bare Co(0001) slab, reaction C4H10O3P* → C4H10O2P* + O* at a full inhibitor layer of butylphosphonic acid (bound by BuPO3H2 → PC4H10O3* + ½ H2; 5.4 per nm²), 1.47 nm² supercell
functional: transition-state theory on r2SCAN+rVV10
remark: this method missed its lab check on layers' densities and losses; with estimated vibrations
Arrhenius activation energy of the forward reaction (250 °C): 1.64 eV
log10 of the prefactor of the forward reaction in s⁻¹ (250 °C): 13.3
log10 of the rate constant of the forward reaction in s⁻¹ (250 °C): -2.5
log10 of the forward rate per site in s⁻¹, ignoring the reverse reaction (250 °C): -2.5

non-crystalline HfO2 with 6.7 surface OH groups per square nanometer, trichloro(cyclopentadienyl)hafnium adsorbed on a full inhibitor layer of aniline (bound by aniline + OH* → C6H6N* + H2O; 4.2 per nm²), 1.19 nm² supercell
functional: HSE06-D3(BJ)//r2SCAN+rVV10
remark: not checked against measurements; one patch of a glass that a learned potential made
molecular adsorption energy (negative if bound): -0.71 eV

TiN(111) with a full monolayer of O at the next-layer N lattice sites and 1/3 ML H bonded to O, reaction O-[C6H11]* + HfCl4 → O-HfCl3* + [C6H11]Cl at a full inhibitor layer of 3-hexyne (bound by hexyne + H* → C6H11*; 3.1 per nm²), cell footprint 1.62 nm², gas pressure set to 10 Pa
functional: transition-state theory on r2SCAN+rVV10
remark: not checked against measurements; from a constrained structure, not a true saddle; with estimated vibrations
log10 of the prefactor of the reaction from the adsorbed state in s⁻¹ (250 °C): 10.9
log10 of the rate constant of the reaction from the adsorbed state in s⁻¹ (250 °C): -30.0

hydroxylated monoclinic ZrO2(-111), with 4.5 bridging OH per nm², carrying the product of Ru(chd)(CO)3 → Ru(chd)(CO)2* + CO, H2 adsorbed, 1.33 nm² cell, gas at 10 Pa
functional: transition-state theory on optB88-vdW//r2SCAN+rVV10
remark: not checked against measurements
log10 of the equilibrium fractional coverage by the intact molecule, ignoring reactions (250 °C): -7.6

bare Cu(111) slab, bis(ethylcyclopentadienyl)ruthenium adsorbed on a full inhibitor layer of 1-hexene (bound by BuCHCH2 → C6H11* + ½ H2; 2.7 per nm²), cell footprint 1.48 nm², gas pressure set to 10 Pa
functional: transition-state theory on optB88-vdW//r2SCAN+rVV10
remark: not checked against measurements; with estimated vibrations
log10 of the equilibrium fractional coverage by the intact molecule, ignoring reactions (250 °C): -4.6

non-crystalline InGaZnO4 with 6.9 surface OH groups per square nanometer, reaction [C6H6N]* + Ru(tmm)(CO)3 → [C6H6N]Ru(tmm)(CO)2* + CO (Ru(tmm)(CO)3 = tricarbonyl(trimethylenemethane)ruthenium) at a full inhibitor layer of aniline (bound by aniline + OH* → C6H6N* + H2O; 4.3 per nm²), less one molecule per cell,, cell footprint 1.16 nm², gas pressure set to 10 Pa
functional: transition-state theory on optB88-vdW//r2SCAN+rVV10
remark: not checked against measurements; a higher saddle may lie on the way; a spectator ligand has slipped on or left its metal; one patch of a glass that a learned potential made; the slab has a lower form; with estimated vibrations
log10 of the rate constant of the reaction from the adsorbed state in s⁻¹ (250 °C): -17.5

bare W(110) slab, HfCl4 adsorbed on a full inhibitor layer of butanethiol (bound by BuSH → C4H9S* + ½ H2; 6.1 per nm²), cell footprint 1.48 nm², gas pressure set to 10 Pa
functional: transition-state theory on rev-vdW-DF2//r2SCAN+rVV10
remark: not checked against measurements; with estimated vibrations
log10 of the equilibrium fractional coverage by the intact molecule, ignoring reactions (250 °C): -10.7

bare Ru(0001) slab, bis(cyclopentadienyl)dimethylhafnium adsorbed on a full inhibitor layer of butanethiol (bound by BuSH → C4H9S* + ½ H2; 5.7 per nm²), less one molecule per cell,, 1.57 nm² supercell
functional: r2SCAN+rVV10
remark: not checked against measurements
molecular adsorption energy (negative if bound): -0.66 eV

OH-terminated a-MoO3 (4.1 OH/nm²) as a model for molybdenum native oxide, reaction C2H5O* + H2O → EtOH + OH* at a full inhibitor layer of ethanol (bound by EtOH + OH* → C2H5O* + H2O; 3.4 per nm²), cell footprint 1.46 nm², gas pressure set to 10 Pa
functional: transition-state theory on ωB97M-V//r2SCAN+rVV10
remark: r2SCAN+rVV10 missed its lab check on layers' densities and losses; one patch of a glass that a learned potential made; the loss may only thin the layer
log10 of the net rate per site in s⁻¹, ignoring competing reactions (150 °C): -4.6
log10 of the net rate per site in s⁻¹, ignoring competing reactions (250 °C): -3.6
log10 of the net rate per site in s⁻¹, ignoring competing reactions (350 °C): -3.0
log10 of the net rate per site in s⁻¹, ignoring competing reactions (450 °C): -2.5

(101) face of α-cristobalite (SiO2) bearing 4.9 silicon–hydrogen bonds per square nanometer, reaction Si-H* + Hf(MeCp)2Me(OMe) → Si-OMe* + HfH(MeCp)2Me (Hf(MeCp)2Me(OMe) = methoxo(methyl)bis(methylcyclopentadienyl)hafnium), 1.63 nm² supercell
functional: r2SCAN+rVV10
remark: this method missed its lab check on barriers; a lower path may exist
activation barrier (from the adsorbed state): 1.08 eV
transition-state energy (relative to the separated reactants): 0.47 eV

amorphous Si3N4 with 4.3×10¹⁴ cm⁻² NH2 and 4.3×10¹⁴ cm⁻² NH, reaction [C8H17O3P]H* + Hf(NMe2)4 → [C8H17O3P]Hf(NMe2)3* + HNMe2 (Hf(NMe2)4 = tetrakis(dimethylamido)hafnium) at a full inhibitor layer of octylphosphonic acid (bound by OctPO3H2 + NH2* → PC8H18O3* + NH3; 4.3 per nm²), 1.16 nm² supercell
functional: rev-vdW-DF2//r2SCAN+rVV10
remark: not checked against measurements; from a constrained structure, not a true saddle; its edge-sharing tetrahedra may be unusually reactive; one patch of a glass that a learned potential made; the slab has a lower form
transition-state energy (relative to the separated reactants): 4.14 eV
activation barrier (from the adsorbed state): 4.66 eV

bare Ru(0001) versus 4H-SiC(0001), with one H on each top Si atom, initial uptake of tricarbonyl(trimethylenemethane)ruthenium with no inhibitor, precursor gas at 10 Pa
functional: transition-state theory on rev-vdW-DF2//r2SCAN+rVV10 (no better than guessing on published processes)
remark: this method missed its lab check on sticking probabilities; first steps on ideal surfaces, not a film's selectivity; this approach missed its lab check on selectivity; uptake on Ru(0001) may be too high
log10 of the uptake rate on Ru(0001) over that on H-terminated SiC (150 °C): 22.7
log10 of the uptake rate on Ru(0001) over that on H-terminated SiC (250 °C): 18.9
log10 of the uptake rate on Ru(0001) over that on H-terminated SiC (350 °C): 16.2

disordered RuO2 layer on Ru(0001), with 3.8 OH per nm² (a model of ruthenium's native oxide), dichlorobis(cyclopentadienyl)hafnium adsorbed, 1.57 nm² cell, gas at 10 Pa
functional: transition-state theory on r2SCAN+rVV10
remark: not checked against measurements; includes a rearrangement of the surface; one patch of a glass that a learned potential made
log10 of the equilibrium fractional coverage by the intact molecule, ignoring reactions (250 °C): -0.6

clean c-TaN(100), distorted, reaction HfCl4 → HfCl4* (between the inhibitors) at a full inhibitor layer of 3-hexyne (bound by hexyne → C6H9* + ½ H2; 3.2 per nm²), less one molecule per cell,, cell footprint 1.54 nm², gas pressure set to 10 Pa
functional: transition-state theory on optB88-vdW//r2SCAN+rVV10
remark: not checked against measurements; from a constrained structure, not a true saddle; its electronic state is in doubt; the ideal slab's distortion is peculiar to this cell; the top may be a constrained point on the way into the layer; with estimated vibrations
log10 of the net rate per site in s⁻¹, ignoring competing reactions (150 °C): 2.6
log10 of the net rate per site in s⁻¹, ignoring competing reactions (250 °C): 2.0
log10 of the net rate per site in s⁻¹, ignoring competing reactions (350 °C): 1.6

amorphous Al2O3 with 7.2 OH per nm², carrying the product of O-H* + MoO2Br2 → O-MoO2Br* + HBr, reaction MoO2Br* + H2 → MoHO2* + HBr, cell footprint 1.11 nm², gas pressure set to 10 Pa
functional: transition-state theory on r2SCAN+rVV10
remark: not checked against measurements; one patch of a glass that a learned potential made; the slab has a lower form
log10 of the net rate per site in s⁻¹, ignoring competing reactions (150 °C): -16.1
log10 of the net rate per site in s⁻¹, ignoring competing reactions (250 °C): -12.5
log10 of the net rate per site in s⁻¹, ignoring competing reactions (350 °C): -10.1
log10 of the net rate per site in s⁻¹, ignoring competing reactions (450 °C): -8.3

bare Mo(110) slab, reaction Mo(CO)6 → Mo(CO)5* + CO* at a full inhibitor layer of 3-hexyne (bound by hexyne → C6H9* + ½ H2; 3.3 per nm²), less one molecule per cell,, cell footprint 1.54 nm², gas pressure set to 10 Pa
functional: transition-state theory on optB88-vdW//r2SCAN+rVV10
remark: not checked against measurements; from a constrained structure, not a true saddle; other bonds change too; the inhibitors move aside, over an unknown barrier; the top may be a constrained point on the way into the layer; with estimated vibrations
log10 of the rate constant of the reaction from the adsorbed state in s⁻¹ (250 °C): 10.1
log10 of the reverse rate constant in s⁻¹ (250 °C): -12.6
log10 of the reaction probability per collision (250 °C): -3.8

Si(100)-(2×1), with one H on each dimer atom, carrying the product of Si-H* + Ru(C6H6)(chd) → Si-Ru(C6H6)(chd·H)*, reaction Ru(C6H6)(chd·H)* + H2 → Ru(chd·H)(H2)* + C6H6 (with the co-reactant's H-H bond parted), 1.18 nm² supercell
functional: ωB97M-V//r2SCAN+rVV10
remark: not checked against measurements; a higher saddle may lie on the way; a lower path may exist
activation barrier (from the adsorbed state): 1.20 eV
transition-state energy (relative to the separated reactants): 1.09 eV

CoSi2(111) (bare, Si-Co-Si termination), tetrakis(dimethylamido)hafnium adsorbed on a full inhibitor layer of aniline (bound by aniline → C6H6N* + H*; 3.6 per nm²), less one molecule per cell,, 1.10 nm² supercell
functional: r2SCAN+rVV10
shortest distance from the molecule's H to an inhibitor's H: 1.85 Å
height of the precursor's Hf above the undisturbed layer's top heavy atom: 1.4 Å
net Bader charge of the adsorbed molecule: -0.01 e

bare Pt(111) slab, reaction Ru(acac)2(CO)2 → Ru(acac)2(CO)* + CO* (Ru(acac)2(CO)2 = bis(acetylacetonato)dicarbonylruthenium), 1.67 nm² supercell
functional: optB88-vdW//r2SCAN+rVV10
remark: r2SCAN+rVV10 missed its lab check on barriers; its electronic state is in doubt
transition-state energy (relative to the separated reactants): -1.46 eV